DFT results

[CCSD(T)//ωB97X-D3(BJ)] electron-impact fragmentation of MoH₂F₄ gas into a rearranged MoH₂F₃⁺ cation and the atomic anion F⁻ (remark: not checked against measurements): thermochemical threshold at 0 K = 9.18 eV
[PBE0-D3(BJ)//ωB97X-D3(BJ)] fragmentation of an isolated YCl₃(CO) molecule into YCl₃⁻ and CO upon electron attachment (remark: not checked against measurements): thermochemical threshold at 0 K = -0.92 eV
[r²SCAN-D4//ωB97X-D3(BJ)] e + BCl(NH₃) → Cl + B(NH₃)+ + 2e (dissociative ionization, gas phase) (remark: not checked against measurements): thermochemical threshold at 0 K = 11.05 eV
[PBE0-D3(BJ)//ωB97X-D3(BJ)] electron-attachment-induced cleavage of vapor-phase MoH(CO)₃ into neutral Mo(CO)₃ and the atomic hydrogen anion (remark: not checked against measurements): thermochemical threshold at 0 K = 1.07 eV
[B2GP-PLYP-D3(BJ)//ωB97X-D3(BJ)] gas-phase dissociative ionization e⁻ + Mo(NtBu)Me → Mo(NtBu)⁺ + CH3 + 2 e⁻ (remark: not checked against measurements; spin-contaminated): thermochemical threshold at 0 K = 8.83 eV
[PBE0-D3(BJ)//ωB97X-D3(BJ)] gas-phase dissociative electron attachment e⁻ + AsMe2 → AsMe + CH3⁻ (remark: not checked against measurements): thermochemical threshold at 0 K = 2.61 eV
[ωB97M-V//ωB97X-D3(BJ)] the gas-phase ion-pair formation e⁻ + SnH3(SiH3) → SnH2(SiH3)⁺ + H⁻ + e⁻ (remark: not checked against measurements): thermochemical threshold at 0 K = 9.51 eV
[PBE0-D3(BJ)//ωB97X-D3(BJ)] the gas-phase dissociative ionization e⁻ + SiF3(OiPr) → SiF3⁺ + OiPr + 2 e⁻ (remark: not checked against measurements): thermochemical threshold at 0 K = 14.43 eV